compound; symmetry; theory; remark; result
AgPdIrO6; P-31c; DFT (r2SCAN); metallic, and in good metals electrons carry most of the heat; "ratio of bulk modulus to shear modulus 3.12; compressional wave velocity 4.38 km s⁻¹; speed of sound (transverse waves) 2.08 km s⁻¹; average elastic wave velocity vm 2.34 km s⁻¹; Debye temp. 305 K; minimum lattice thermal conductivity 0.91 W/m-K"
AgIn5; Cmmm; DFT (r2SCAN); -; "closest In–In contact distance 3.18 angstrom; closest Ag–In contact distance 3.19 angstrom"
TiTa4W3; Pmmm; DFT (r2SCAN); -; V/N 17.0 Å3/atom
C18H12CrN3O2; P-1; r2SCAN+rVV10; -; V/N 9.7 Å3/atom
Sc2RuZn; P4/mmm; DFT (r2SCAN); -; "CIELAB lightness L* 75; a* coordinate in CIELAB color space -2; b* (CIELAB color) 6; C* 7"
ordered SrPt2In0.5Ga1.5; P-4m2; DFT (r2SCAN); -; "ε1 at 633 nm -9.0; ε2 at 633 nm 13"
V2O3F; Cmcm; r2SCAN+U; -; net magnetization 0.50 μB per atom
La3YAl4; P4/mmm; DFT (r2SCAN); -; heat of formation -0.40 eV/atom